Simulation summary

Formula & Space group & System & Method & Result \\
\hline
tetragonal scheelite BiVO4 & I4_1/a, No. 88 & +2% biaxial strain parallel to (001) & DFT (r2SCAN) & strain-induced change in total energy 6.903 meV per atom; mean biaxial stress (tension positive) 4.220 GPa \\
orthorhombic ordered Sn0.25Si0.25Ge0.5 & Pmm2, No. 25 & -0.8% uniaxial deformation along [100] & GFN1-xTB (tight binding) & strain-induced change in total energy 0.401 meV per atom; longitudinal stress in uniaxial tension (+) or compression (−) -0.608 GPa \\